Simulation summary

| compound | symmetry | system | method | remark | result |
|---|---|---|---|---|---|
| gaseous OsO3F2 | - | name: difluorotrioxoosmium | binary-encounter-Bethe (BEB) theory on G0W0 levels//ωB97X-D3(BJ) | not checked against measurements | σ_ion (total, electron impact, 15 eV) 0.218 Å²; σ_ion (total, electron impact, 20 eV) 1.85 Å²; σ_ion (total, electron impact, 30 eV) 5.18 Å²; σ_ion (total, electron impact, 50 eV) 8.73 Å²; σ_ion (total, electron impact, 70 eV) 10.1 Å²; σ_ion (total, electron impact, 100 eV) 10.7 Å² |
| clean RuAl(110) surface | - | ordered monolayer of the amine C6H7N (R-NH2 → RNH2*, R = phenyl), coverage 3.19 molecules nm⁻², 2 per surface cell | BEEF-vdW on rev-vdW-DF2 geometries | not checked against measurements; r2SCAN+rVV10's magnetism here may be an artefact | bare-surface work function Φ0 4.91 eV |
| atomic H adlayer on Al-terminated Ni₂Al₃(101̄1) | - | A = 1.21 nm² | rev-vdW-DF2 | - | work function at a coverage of 12.4 per nm² 4.40 eV; adsorbate Bader charge, averaged over the adlayer, at 12.4 adsorbates/nm² -0.81 e |
| Cu | Fm3̄m | cleavage through a sheet of Ru on Cu sites in the (111) plane, ruthenium sheet concentration 18.09/nm², equivalent to 1 in each primitive planar cell, neutral supercell, split at an interlayer distance of 2.06 Å | PBEsol on rescaled r2SCAN geometries | the same calculation in r2SCAN missed its lab check; may be of another magnetic state | E_seg per Ru atom (bulk → relaxed cleavage surface, negative values weaken cohesion) 0.22 eV; relative change in relaxed work of separation with respect to the pure crystal 19.1 % |